DFT results

* Ga2BAs3 [I-4m2, no. 119], (100) face, thickness t = 5.6 Å: LDA vacuum work function 5.17 eV
* Nb2MnSi2 [P4/mbm], (100) surface, 6.3 Å film: HISS (remark: not the ground state) vacuum work function 4.15 eV
* Pd4CuIn [C2/m, no. 12], (010) face, thickness t = 7.6 Å: PBEsol vacuum work function 4.85 eV
* LaY3Ag2 [P4/mmm], (110) surface, 10.1 Å film: vdW-DF3-opt1 vacuum work function 3.31 eV
* Sc2HfRu3 [P4/mmm, no. 123], (101) face, thickness t = 12.1 Å: PBEsol vacuum work function 3.62 eV
* PtTe, thin (101)-oriented layer, approx. thickness 14 Å, O instead of the outermost Te: LDA (remark: doubtful) vacuum work function 5.69 eV
* Rh2ZnGe [P4/mmm, no. 123], (110) face, thickness t = 8.5 Å: HSE06 vacuum work function 4.73 eV
* Ta5Nb2Co6 [R-3m, no. 166], (10-11) face, thickness t = 8.4 Å: r²SCAN+rVV10 vacuum work function 4.35 eV
* TiPdGe [P63mc, no. 186], (10-10) face, thickness t = 10.9 Å: v2-sregTM vacuum work function 4.76 eV
* MgZrRhIn [F-43m, no. 216], (110) face, thickness t = 11.6 Å: HSE06 vacuum work function 3.83 eV
* Au3In3Sn2 [Pmm2, no. 25], (110) face, thickness t = 9.5 Å: EV93 vacuum work function 3.75 eV
* FeTa2S6 [C2/m, no. 12], 2D sheet, 2L: r2SCAN (remark: doubtful) vacuum work function 5.50 eV
* Y2SnN [P63/mmc, no. 194], (11-20) face, thickness t = 8.7 Å: PBEsol vacuum work function 2.94 eV
* CaLa2Zn [P4mm, no. 99], (110) face, thickness t = 12.9 Å: PBEsol vacuum work function 2.94 eV
* InBi [Pmmn], (010) surface, 11.3 Å film: vdW-DF-cx vacuum work function 4.16 eV
* IrSn2 [Fm-3m, no. 225], (311) face, thickness t = 3.8 Å: PBEsol vacuum work function 4.23 eV
* TiFeCuAl [F-43m, no. 216], (110) face, thickness t = 4.1 Å: r2SCAN vacuum work function 4.22 eV
* Pt4Cu [R-3m, no. 166], (10-11) face, thickness t = 9.4 Å: r2SCAN vacuum work function 5.42 eV
* PdAgS4 [P2/c, no. 13], (010) face, thickness t = 7.7 Å: HSE06 vacuum work function 5.50 eV
* MgIr4, thin (110)-oriented layer, approximately 13 Å thick, {210} in cubic notation, with copper replacing the outermost iridium: optB88-vdW vacuum work function 4.80 eV
* IrCu2 [P-3m1, no. 164], (0001) face, thickness t = 6.3 Å: r²SCAN-L vacuum work function 5.06 eV
* SrCaNb2O6 [I-42m, no. 121], (100) face, thickness t = 5.6 Å: r²SCAN+rVV10 vacuum work function 2.86 eV
* AuAg2In [I-4m2], (100) surface, 4.2 Å film: r2SCAN vacuum work function 4.28 eV
* Nb5Cr4Fe [P4/mmm], (101) surface, 6.0 Å film: PBEsol vacuum work function 3.93 eV